Calculated properties

r2SCAN ΔSCF on r2SCAN+rVV10 geometries gives a surface Si atom (bonded to 3 O, and to C of the adsorbate; 1.7 Å below the adsorbate-free surface's top heavy atom) beside reacted C2F4 (turned into C2HF4O (with OH from the slab, on Si)) on α-cristobalite SiO2(101) with 4.9 single silanols per nm² (coverage 0.61 per nm²) (remark: its lab check passed, but had no case like this; other products may be lower) a BE(Si 2p3/2) relative to E_vac of the surface prior to adsorption (single-line experimental calibration) of 108.42 eV, an E_B(Si 2p3/2) − E_B(substrate Si 2p3/2) of -0.22 eV, a Si 2p3/2 CLS in the initial-state approximation, relative to the substrate peak of -0.04 eV and a final-state contribution to the Si 2p3/2 core-level shift relative to the substrate peak of -0.18 eV.

PBEsol ΔSCF on r2SCAN+rVV10 geometries gives a surface Si atom (bonded to 3 Si, and to Si of the adsorbate; 0.4 Å below the adsorbate-free surface's top heavy atom; one of 2 alike) beside intact adsorbed SiCl2 on bare Si(100), with buckled dimers (p(2×2)) (coverage 0.85 per nm²) (remark: its lab check passed, but had no case like this; at best metastable, as a reacted form is lower) a BE(Si 2p3/2) relative to E_vac of the surface prior to adsorption (single-line experimental calibration) of 104.15 eV and an E_B(Si 2p3/2) − E_B(substrate Si 2p3/2) of -0.19 eV.

RPBE ΔSCF on r2SCAN+rVV10 geometries gives a surface Si atom (bonded to 3 Co and 3 Si, and to N of the adsorbate; 0.1 Å below the adsorbate-free surface's top heavy atom) beside intact adsorbed pyridine on clean CoSi2(111) with the surface stacking sequence Si/Co/Si (at a coverage of 0.91/nm²) (remark: its lab check passed, but had no case like this) a Si 2p3/2 binding energy (referenced to the Fermi level, calibrated to one measured line) of 99.58 eV and an E_B(Si 2p3/2) − E_B(substrate Si 2p3/2) of 0.09 eV.

RPBE ΔSCF on r2SCAN+rVV10 geometries predicts that a surface Si atom (bonded to 4 Ni and Si, and to Si of the adsorbate; 0.2 Å above the adsorbate-free surface's top heavy atom) beside reacted SiMe3Cl (split into C3H9Si (on Si) and Cl (on Si)) on clean (010)-oriented NiSi surface (Pnma convention, b shorter than a and c) (at a coverage of 0.89/nm²) (remark: its lab check passed, but had no case like this; the thin slab distorts; the surface is metastable, as it has a lower form; other products may be lower) has a Si 2p3/2 binding energy (referenced to the Fermi level, calibrated to one measured line) of 99.00 eV and an E_B(Si 2p3/2) − E_B(substrate Si 2p3/2) of -0.67 eV.

PBEsol ΔSCF on r2SCAN+rVV10 geometries predicts that a surface Si atom (bonded to Si and 2 Ti, and to F and Mo of the adsorbate; 0.6 Å above the adsorbate-free surface's top heavy atom) beside intact adsorbed MoF6 on clean (001)-oriented C54 TiSi2 surface (at a coverage of 0.64/nm²) (remark: its lab check passed, but had no case like this; the thin slab distorts; the surface is metastable, as it has a lower form; partly dissociated, with a bond stretched by over 18%; at best metastable, as a reacted form is lower; a bond of the surface opens) has a Si 2p3/2 binding energy (referenced to the Fermi level, calibrated to one measured line) of 100.00 eV and an E_B(Si 2p3/2) − E_B(substrate Si 2p3/2) of 0.85 eV.

PBEsol ΔSCF on r2SCAN+rVV10 geometries predicts that a surface Si atom (bonded to 4 N; 3.6 Å below the adsorbate-free surface's top heavy atom) beside intact adsorbed Hf(NMe2)4 on amorphous Si3N4 with 4.3 NH2 and 4.3 NH per nm² (coverage 0.86 per nm²) (remark: its lab check passed, but had no case like this; one small patch, and a learned potential made the glass; the surface is metastable, as it has a lower form; a bond of the surface opens) has a BE(Si 2p3/2) relative to E_vac of the surface prior to adsorption (single-line experimental calibration) of 105.20 eV and an E_B(Si 2p3/2) − E_B(substrate Si 2p3/2) of 0.09 eV.